Simulation summary

compound	space group	functional	average volume per atom [Å3/atom]
orthorhombic Pd3Pt2Au3	No. 71	r2SCAN	15.9
rhombohedral Au2BiSb2	No. 166	r2SCAN+rVV10	27.1
tetragonal Eu2CuTe4	No. 115	r2SCAN+rVV10	27.9
HfTaO3N	P21	r2SCAN	11.2
monoclinic GdMo2SbO9	No. 15	r2SCAN	15.9
monoclinic Y6ScIn2	No. 12	r2SCAN	29.4
trigonal Ti3ZnCN	No. 164	r2SCAN	12.2
Nb3Mo4	R-3	r2SCAN	16.5
monoclinic RbLiTiS3	No. 15	r2SCAN	23.1
tetragonal Y6Fe9Al5	No. 140	r2SCAN	18.9
monoclinic RhIn8Bi2	No. 8	r2SCAN	26.3
ScGeSbO6	P42nm	r2SCAN	10.9